First-principles data

a-Se-As-Sb (33 at.% As and 26 at.% Sb, balance Se) by r²SCAN+rVV10 (remark: a learned potential made the glass) => high-frequency dielectric constant 12.3, static dielectric constant ε0 24.4
a-SiAlON (33.7 at.% Si, 7.4 at.% Al, 19.4 at.% O and 39.4 at.% N) by r²SCAN+rVV10 (remark: a learned potential made the glass) => high-frequency dielectric constant 3.56, static dielectric constant ε0 7.80
a-SiSrON (32.5 at.% Si, 10.8 at.% Sr, 18.7 at.% O and 38 at.% N) by r²SCAN+rVV10 (remark: a learned potential made the glass) => high-frequency dielectric constant 3.52, static dielectric constant ε0 9.84
a-Te19.4O63.9B16.7 by r²SCAN+rVV10 (remark: a learned potential made the glass) => high-frequency dielectric constant 3.75, static dielectric constant ε0 14.6
a-Sb-Se-Te (35 at.% Se and 23 at.% Te, balance Sb) by r²SCAN+rVV10 (remark: a learned potential made the glass) => high-frequency dielectric constant 14.8, static dielectric constant ε0 38.2
amorphous Ge30Se42Te28 by r²SCAN+rVV10 (remark: a learned potential made the glass) => high-frequency dielectric constant 9.42, static dielectric constant ε0 16.0
amorphous aluminum hafnium silicon oxide (Hf/(Al+Hf+Si) = 0.39, Si/(Al+Hf+Si) = 0.14) by r²SCAN+rVV10 (remark: a learned potential made the glass) => high-frequency dielectric constant 3.44, static dielectric constant ε0 12.5
amorphous Sn67Ge18Zn9Al6 oxide by r²SCAN+rVV10 (remark: a learned potential made the glass) => high-frequency dielectric constant 4.07, static dielectric constant ε0 13.4